Within one-shot HSE06 on r2SCAN+rVV10 orbitals and geometries, a free-standing (-111) slab of monoclinic (P21/c) ZrO2 with 6 cation layers (with 2 H2O taken up on each face, doped with 1 Si for Zr per 44 Å² cell, dopants in the outermost cation layer) (remark: not checked against measurements; includes a lasting rearrangement of the host) is found to have a solution energy (taking up α-cristobalite and giving off monoclinic ZrO2) of 0.848 eV per Si.
Within r2SCAN on r2SCAN+rVV10 geometries, a free-standing Hf0.5Zr0.5O2 slab (parent phase: polar orthorhombic Pca21, orientation: (010), cation layers: 6) (polar axis c, Hf and Zr in alternate planes, 2×1 cell, bare, doped with 1 Si for Hf per 53 Å² cell, dopants in the middle layers) (remark: not checked against measurements) is found to have a solution energy (taking up α-cristobalite and giving off monoclinic HfO2) of 0.884 eV per Si and a magnitude of the change on doping in the vacuum-level step of 0.18 eV.